Calculations on CsNa$_{2}$Bi in #164 with r2SCAN yield a calculated energy gap of 0.4 eV.

With HISS, we obtain for the (100) surface of HfTaNb in I4mm (8.4 Å film) a calculated energy gap of 0.0 eV.